We ran LDA on a 6-layer stack of WS2 in AbA BcB CaC BcB CaC AbA stacking (sites lettered from the bottom, anions in capitals) (remark: not checked against measurements) and found that its mean electrostatic potential at layer 2's atoms minus layer 1's (from the bottom) is -67.1 mV, its mean electrostatic potential at layer 3's atoms minus layer 2's (from the bottom) is -77.9 mV, its mean electrostatic potential at layer 4's atoms minus layer 3's (from the bottom) is 76.7 mV, its mean electrostatic potential at layer 5's atoms minus layer 4's (from the bottom) is -78.0 mV and its mean electrostatic potential at layer 6's atoms minus layer 5's (from the bottom) is -91.3 mV.

When 5-layer MoSe$_2$ stacked AbA BcB AbA BcB CaC from bottom to top (stacking notation starts at the bottom, capitals mark anions) is calculated with LDA (remark: not checked against measurements), the mean electrostatic potential at layer 2's atoms minus layer 1's (from the bottom) is -49.9 mV, the mean electrostatic potential at layer 3's atoms minus layer 2's (from the bottom) is 61.3 mV, the mean electrostatic potential at layer 4's atoms minus layer 3's (from the bottom) is -65.4 mV and the mean electrostatic potential at layer 5's atoms minus layer 4's (from the bottom) is -81.1 mV.